Computed values

Calculations on the (Hᵢ–Ti_Ga) defect complex in β-gallium sesquioxide (charge +1, spin 1/2, on the Ga site with 6 O at a mean 2.00 Å, about C1 symmetry, nucleus: Ga with 4 O at 1.83 to 1.88 Å, 3.46 Å from the atom with the most spin) with r²SCAN on HSE06 geometries (remark: rough, as it's sensitive to the k-mesh; the isotropic part lacks core polarization; in a test radical the isotropic part was over 25% off the all-electron value) yield an isotropic hyperfine parameter a(⁶⁹Ga) of 22.1 MHz and a Ga-69 dipolar hyperfine constant A_dip (A∥ = A_iso + 2A_dip) of 0.71 MHz.

Calculations on the (Zn_Ga–In_Ga) defect complex in wurtzite gallium mononitride (charge 0, spin 1/2, about Cs symmetry, nucleus: Ga with 4 N at 1.93 to 1.96 Å, 1.95 Å from the atom with the most spin, mean of 2 alike) with HSE06 (remark: the isotropic part lacks core polarization) yield an isotropic hyperfine parameter a(⁶⁹Ga) of -83.3 MHz and a Ga-69 dipolar hyperfine constant A_dip (A∥ = A_iso + 2A_dip) of 2.23 MHz.

With HSE06, we obtain for the (Fᵢ–Li_Zn) defect complex in InGaZnO₄ (indium gallium zinc oxide) (P2/m) (Ga and Zn ordered in rows, charge +1, spin 3/2, about C1 symmetry, nucleus: Ga with 5 O at 1.85 to 2.07 Å, 4.31 Å from the atom with the most spin) (remark: the isotropic part lacks core polarization) an isotropic hyperfine parameter a(⁶⁹Ga) of -38.5 MHz and a Ga-69 dipolar hyperfine constant A_dip (A∥ = A_iso + 2A_dip) of -1.03 MHz.

Calculations on O on P's site next to Si on Ga's site in zinc-blende GaP (F-43m) (charge -1, spin 1/2, about C1 symmetry, nucleus: Ga with 3 P at 2.42 to 2.57 Å and 1 Ga at 2.81 Å, with the most spin) with r²SCAN on HSE06 geometries (remark: this charge is never the stable one; the isotropic part lacks core polarization; in a test radical the isotropic part was over 25% off the all-electron value) yield an isotropic hyperfine parameter a(⁶⁹Ga) of 2327 MHz and a Ga-69 dipolar hyperfine constant A_dip (A∥ = A_iso + 2A_dip) of 16.0 MHz.

With HSE06, we obtain for the (Ga_As–As_Ga) defect complex in ZB gallium monoarsenide (charge -1, spin 1/2, about C3v symmetry, nucleus: Ga with 4 As at 2.45 to 2.46 Å, 9.32 Å from the atom with the most spin) (remark: this charge is never the stable one; rough, as it's sensitive to the k-mesh; the isotropic part lacks core polarization) an isotropic hyperfine parameter a(⁶⁹Ga) of 12.5 MHz and a Ga-69 dipolar hyperfine constant A_dip (A∥ = A_iso + 2A_dip) of 0.14 MHz.